{"compound": "Ga2TaO5", "space_group": "P1", "method": "r2SCAN", "energy of formation [eV/atom]": -2.43}
{"compound": "Ni3AlSn", "space_group": "Pm", "method": "r2SCAN", "energy of formation [eV/atom]": -0.36}